Relaxed structures from a DFT study of Hf(NMe2)4 adsorbed on GaN(0001), with three F for every four top Ga atoms

They can include metastable forms and reference structures, such as a clean host or a free molecule. Learned potentials proposed many of the starting structures, and made any amorphous part.

A slab (C8F9Ga48H33HfN52), relaxed in r2SCAN+rVV10 with the first 57 atoms held:
151
Lattice="11.0056 0 0 -5.5028 9.5311 0 0 0 35" pbc="T T F"
H 1.827 0.012 5
H -0.903 1.589 5
H 1.827 3.165 5
H 7.33 3.189 5
H 4.599 4.766 5
H 7.33 6.342 5
H 1.827 6.366 5
H -0.903 7.943 5
H 1.827 9.519 5
N 7.339 0.003 6.02
N 4.586 1.589 5.953
N 10.085 1.589 6.02
N 1.836 3.18 6.02
N 7.339 3.174 6.02
N -0.917 4.766 5.953
N 4.582 4.766 6.02
N -3.667 6.357 6.02
N 1.836 6.351 6.02
N -0.921 7.943 6.02
N 4.586 7.943 5.953
N -3.667 9.528 6.02
Ga 3.708 0.068 6.603
Ga 0.917 1.589 6.64
Ga 6.341 1.589 6.603
Ga 3.708 3.109 6.603
Ga -1.795 3.245 6.603
Ga 0.839 4.766 6.603
Ga 6.42 4.766 6.64
Ga -1.795 6.286 6.603
Ga 3.708 6.422 6.603
Ga 0.917 7.943 6.64
Ga 6.341 7.943 6.603
Ga 3.708 9.463 6.603
N 3.668 0 8.559
N 9.171 0 8.559
N 0.917 1.589 8.559
N 6.42 1.589 8.559
N -1.834 3.177 8.559
N 3.668 3.177 8.559
N 0.917 4.766 8.559
N 6.42 4.766 8.559
N -1.834 6.354 8.559
N 3.668 6.354 8.559
N -4.586 7.943 8.559
N 0.917 7.943 8.559
Ga 1.834 0 9.197
Ga 7.337 0 9.197
Ga -0.917 1.589 9.197
Ga 4.586 1.589 9.197
Ga 1.834 3.177 9.197
Ga 7.337 3.177 9.197
Ga -0.917 4.766 9.197
Ga 4.586 4.766 9.197
Ga -3.668 6.354 9.197
Ga 1.834 6.354 9.197
Ga -0.917 7.943 9.197
Ga 4.586 7.943 9.197
N 1.864 0.014 11.137
N -0.919 1.589 11.134
N 1.839 3.171 11.133
N 7.318 3.184 11.14
N -0.918 4.752 11.148
N 4.583 4.75 11.128
N 7.33 6.346 11.147
N 1.82 6.364 11.13
N -0.9 7.942 11.147
N 4.593 7.971 11.104
N 4.593 1.575 11.171
N 1.815 9.529 11.168
Ga 3.679 6.374 11.686
Ga -4.585 7.971 11.742
Ga 9.163 0.005 11.787
Ga 0.918 1.588 11.791
Ga 6.427 1.607 11.847
Ga 3.664 3.16 11.799
Ga 9.141 3.158 11.784
Ga 0.931 4.757 11.764
Ga 6.399 4.755 11.807
Ga -1.822 6.362 11.762
Ga -1.812 9.508 11.847
Ga 0.913 7.935 11.853
N 3.706 6.423 13.568
N 9.169 0.006 13.722
N 0.918 1.589 13.713
N 9.117 3.157 13.725
N 0.936 4.755 13.718
N -1.832 6.338 13.706
N -4.582 7.992 13.663
N 6.452 1.645 13.811
N 3.659 3.163 13.754
N 6.347 4.79 13.78
N 0.932 7.89 13.841
N -1.786 9.463 13.822
Ga -0.914 4.724 14.174
Ga -3.696 6.401 14.174
Ga 4.455 4.824 14.305
Ga 1.947 6.288 14.303
Ga 4.604 7.97 14.309
Ga 1.841 0.017 14.372
Ga 7.353 0.014 14.386
Ga -0.909 1.585 14.361
Ga 4.601 1.571 14.387
Ga 1.828 3.154 14.423
Ga 7.334 3.264 14.564
Ga -0.908 7.846 14.582
F 3.015 5.241 15.652
F -1.058 4.524 16.007
F -3.501 6.675 15.991
F 4.582 7.588 16.037
F 9.976 1.542 16.117
F -3.759 9.484 16.129
F 7.282 0.006 16.159
F 4.603 1.63 16.16
F 1.592 3.043 16.158
H 0.741 5.837 16.348
H 5.101 3.623 16.406
H 5.681 5.36 16.381
N 7.245 3.876 16.487
N -0.836 7.278 16.519
H 1.3 7.561 16.558
C 5.855 4.345 16.754
C 0.546 6.81 16.813
H -2.095 8.846 17.235
H 6.756 1.972 17.345
H 8.488 2.321 17.257
H -0.363 9.206 17.337
C 7.509 2.755 17.445
Hf -2.306 5.578 17.384
C -1.114 8.422 17.443
H -4.373 7.925 17.708
H -0.314 3.199 17.756
H 5.691 4.418 17.831
H 0.651 6.619 17.883
H 7.466 3.142 18.469
H -1.083 8.058 18.477
H 0.929 4.101 18.613
H 5.406 7.008 18.581
C 6.447 7.357 18.616
C -0.119 3.772 18.658
N -1.024 4.91 18.808
N 7.372 6.236 18.775
H -0.218 3.099 19.52
H -4.469 8.04 19.471
H 6.053 5.191 20.049
C 7.088 5.564 20.032
C -0.742 5.587 20.061
H 0.297 5.948 20.086
H 7.758 4.721 20.193
H -1.404 6.44 20.209
H -0.859 4.907 20.917
H 7.187 6.253 20.883

A slab (C8F9Ga48H33HfN52), relaxed in r2SCAN+rVV10 with the first 57 atoms held:
151
Lattice="11.0056 0 0 -5.5028 9.5311 0 0 0 35" pbc="T T F"
H 1.827 0.012 5
H -0.903 1.589 5
H 1.827 3.165 5
H 7.33 3.189 5
H 4.599 4.766 5
H 7.33 6.342 5
H 1.827 6.366 5
H -0.903 7.943 5
H 1.827 9.519 5
N 7.339 0.003 6.02
N 4.586 1.589 5.953
N 10.085 1.589 6.02
N 1.836 3.18 6.02
N 7.339 3.174 6.02
N -0.917 4.766 5.953
N 4.582 4.766 6.02
N -3.667 6.357 6.02
N 1.836 6.351 6.02
N -0.921 7.943 6.02
N 4.586 7.943 5.953
N -3.667 9.528 6.02
Ga 3.708 0.068 6.603
Ga 0.917 1.589 6.64
Ga 6.341 1.589 6.603
Ga 3.708 3.109 6.603
Ga -1.795 3.245 6.603
Ga 0.839 4.766 6.603
Ga 6.42 4.766 6.64
Ga -1.795 6.286 6.603
Ga 3.708 6.422 6.603
Ga 0.917 7.943 6.64
Ga 6.341 7.943 6.603
Ga 3.708 9.463 6.603
N 3.668 0 8.559
N 9.171 0 8.559
N 0.917 1.589 8.559
N 6.42 1.589 8.559
N -1.834 3.177 8.559
N 3.668 3.177 8.559
N 0.917 4.766 8.559
N 6.42 4.766 8.559
N -1.834 6.354 8.559
N 3.668 6.354 8.559
N -4.586 7.943 8.559
N 0.917 7.943 8.559
Ga 1.834 0 9.197
Ga 7.337 0 9.197
Ga -0.917 1.589 9.197
Ga 4.586 1.589 9.197
Ga 1.834 3.177 9.197
Ga 7.337 3.177 9.197
Ga -0.917 4.766 9.197
Ga 4.586 4.766 9.197
Ga -3.668 6.354 9.197
Ga 1.834 6.354 9.197
Ga -0.917 7.943 9.197
Ga 4.586 7.943 9.197
N 1.84 0.012 11.138
N 4.588 1.585 11.147
N 10.084 1.583 11.133
N 1.837 3.178 11.122
N 7.333 3.177 11.139
N -0.917 4.76 11.138
N 4.584 4.765 11.138
N 1.832 6.369 11.141
N -0.913 7.941 11.136
N 4.588 7.943 11.139
N -3.664 6.353 11.155
N 1.826 9.518 11.154
Ga 0.912 1.609 11.781
Ga 6.424 1.586 11.793
Ga 3.659 3.177 11.792
Ga 9.169 3.169 11.788
Ga 0.928 4.764 11.777
Ga 6.41 4.754 11.778
Ga -1.807 6.355 11.78
Ga 3.666 6.357 11.792
Ga 0.9 7.935 11.836
Ga -4.589 7.962 11.758
Ga -1.825 9.521 11.788
Ga 3.666 9.525 11.797
N 0.907 1.616 13.702
N 6.426 1.594 13.745
N 3.665 3.178 13.727
N 9.163 3.159 13.723
N 0.93 4.762 13.687
N 6.417 4.772 13.743
N -1.812 6.353 13.745
N 3.673 6.36 13.725
N -4.565 7.97 13.729
N -1.828 9.52 13.739
N 3.667 9.511 13.739
N 0.861 7.928 13.798
Ga -3.657 6.359 14.136
Ga 1.83 0.062 14.276
Ga 4.588 1.601 14.284
Ga -0.882 4.723 14.323
Ga 10.087 1.579 14.37
Ga 7.35 3.176 14.401
Ga 4.563 4.772 14.38
Ga 1.833 6.333 14.369
Ga 4.578 7.934 14.389
Ga 1.833 9.517 14.36
Ga 1.822 3.198 14.467
Ga -0.957 7.949 14.533
H 1.807 3.225 15.985
F 1.983 0.309 16.125
F 4.525 1.383 16.138
F -0.828 1.454 16.129
F -0.833 4.67 16.097
F 4.651 4.669 16.14
F 1.958 6.191 16.126
F 4.94 7.793 16.113
F 1.767 9.424 16.124
F 7.317 3.275 16.158
H -3.566 7.464 16.24
H -2.449 5.999 16.275
N -1.474 7.922 16.469
C -2.643 7.016 16.642
H -0.127 6.383 17.145
H 0.509 8.033 17.24
C -0.382 7.419 17.362
H 0.59 2.1 17.555
Hf 3.483 0.334 17.738
H -2.864 6.888 17.703
H 6.596 0.852 17.753
H -5.067 9.244 17.84
H 4.414 3.277 17.992
C 3.347 3.4 18.142
N 2.587 2.378 18.155
H 2.949 4.41 18.242
C 1.153 2.567 18.364
H 0.898 3.627 18.403
H -0.723 7.472 18.404
H 6.031 7.66 18.597
C -4.729 8.722 18.733
C 6.332 1.091 18.779
H 6.556 2.155 18.941
N -3.303 8.91 18.978
N 4.93 0.813 19.058
H 0.876 2.072 19.298
H 6.984 0.51 19.445
H 5.69 9.086 19.587
H -3.137 7.129 20.098
C -2.915 8.203 20.188
C 4.587 1.271 20.392
H -1.848 8.311 20.388
H 4.797 2.346 20.497
H 3.53 1.117 20.613
H -3.47 8.572 21.061
H 5.179 0.749 21.157

A slab (F9Ga48H9N48), relaxed in r2SCAN+rVV10 with the first 57 atoms held:
114
Lattice="11.0056 0 0 -5.5028 9.5311 0 0 0 28" pbc="T T F"
H 1.827 0.012 5
H -0.903 1.589 5
H 1.827 3.165 5
H 7.33 3.189 5
H 4.599 4.766 5
H 7.33 6.342 5
H 1.827 6.366 5
H -0.903 7.943 5
H 1.827 9.519 5
N 7.339 0.003 6.02
N 4.586 1.589 5.953
N 10.085 1.589 6.02
N 1.836 3.18 6.02
N 7.339 3.174 6.02
N -0.917 4.766 5.953
N 4.582 4.766 6.02
N -3.667 6.357 6.02
N 1.836 6.351 6.02
N -0.921 7.943 6.02
N 4.586 7.943 5.953
N -3.667 9.528 6.02
Ga 3.708 0.068 6.603
Ga 0.917 1.589 6.64
Ga 6.341 1.589 6.603
Ga 3.708 3.109 6.603
Ga -1.795 3.245 6.603
Ga 0.839 4.766 6.603
Ga 6.42 4.766 6.64
Ga -1.795 6.286 6.603
Ga 3.708 6.422 6.603
Ga 0.917 7.943 6.64
Ga 6.341 7.943 6.603
Ga 3.708 9.463 6.603
N 3.668 0 8.559
N 9.171 0 8.559
N 0.917 1.589 8.559
N 6.42 1.589 8.559
N -1.834 3.177 8.559
N 3.668 3.177 8.559
N 0.917 4.766 8.559
N 6.42 4.766 8.559
N -1.834 6.354 8.559
N 3.668 6.354 8.559
N -4.586 7.943 8.559
N 0.917 7.943 8.559
Ga 1.834 0 9.197
Ga 7.337 0 9.197
Ga -0.917 1.589 9.197
Ga 4.586 1.589 9.197
Ga 1.834 3.177 9.197
Ga 7.337 3.177 9.197
Ga -0.917 4.766 9.197
Ga 4.586 4.766 9.197
Ga -3.668 6.354 9.197
Ga 1.834 6.354 9.197
Ga -0.917 7.943 9.197
Ga 4.586 7.943 9.197
N 7.365 0.006 11.116
N -0.916 1.591 11.15
N 4.578 1.559 11.117
N 1.811 3.153 11.115
N 7.314 3.201 11.116
N -0.925 4.796 11.117
N 4.587 4.763 11.15
N 1.863 6.348 11.115
N -0.912 7.943 11.15
N 1.834 0.004 11.185
N 7.337 6.351 11.185
N 4.584 7.943 11.187
Ga 6.42 1.589 11.713
Ga -1.849 3.205 11.717
Ga 3.653 3.151 11.717
Ga 0.917 4.766 11.71
Ga 0.948 7.942 11.722
Ga 9.176 0.014 11.84
Ga 0.902 1.592 11.846
Ga 6.405 4.763 11.846
Ga 3.673 6.34 11.84
Ga -1.824 6.365 11.84
Ga -1.824 9.52 11.84
Ga -4.586 7.943 11.852
N 6.421 1.588 13.612
N 3.605 3.069 13.608
N -1.895 3.284 13.608
N 0.918 4.765 13.609
N 1.042 7.942 13.612
N 9.17 0.058 13.833
N 0.866 1.617 13.838
N 6.37 4.735 13.838
N 3.669 6.294 13.833
N -1.784 6.383 13.834
N -4.585 7.942 13.827
N -1.783 9.502 13.834
Ga 7.287 0.043 14.327
Ga 4.649 1.61 14.325
Ga 7.326 3.111 14.326
Ga 1.82 3.243 14.328
Ga -0.852 4.745 14.326
Ga 1.785 6.308 14.327
Ga 1.845 0.016 14.434
Ga 9.981 1.771 14.41
Ga 4.479 4.581 14.411
Ga -3.658 6.337 14.434
Ga -0.706 7.943 14.41
Ga 4.565 7.942 14.431
F 8.213 1.982 15.657
F 5.182 2.939 15.657
F -0.313 3.418 15.656
F 2.706 4.374 15.655
F 0.362 6.505 15.656
F 0.363 9.374 15.657
F 1.993 0.272 16.175
F -3.506 6.084 16.175
F 4.263 7.939 16.171

The free adsorbate (C8H24HfN4), relaxed in r2SCAN+rVV10:
37
C8H24HfN4
Hf 0.008 -0.012 -0.003
C 2.151 1.43 -1.582
N 0.869 1.584 -0.926
C 0.401 2.952 -0.971
H 2.098 1.695 -2.649
H 2.925 2.068 -1.127
H 2.499 0.394 -1.517
H 1.108 3.641 -0.484
H -0.559 3.046 -0.461
H 0.272 3.302 -2.006
C 2.369 -0.377 1.779
N 1.437 -1.107 0.943
C 1.736 -2.519 0.897
H 3.407 -0.485 1.428
H 2.137 0.695 1.776
H 2.339 -0.717 2.824
H 1.024 -3.04 0.254
H 1.69 -2.978 1.896
H 2.746 -2.709 0.502
C -1.296 0.68 2.781
N -1.375 0.648 1.339
C -2.66 1.111 0.858
H -0.324 0.316 3.122
H -2.069 0.049 3.247
H -1.432 1.699 3.174
H -2.71 1.053 -0.235
H -3.49 0.508 1.257
H -2.852 2.157 1.143
C -0.898 -1.088 -2.85
N -0.914 -1.157 -1.407
C -1.803 -2.192 -0.919
H -1.899 -0.88 -3.259
H -0.228 -0.295 -3.186
H -0.558 -2.034 -3.298
H -1.816 -2.21 0.177
H -2.84 -2.036 -1.255
H -1.495 -3.192 -1.26
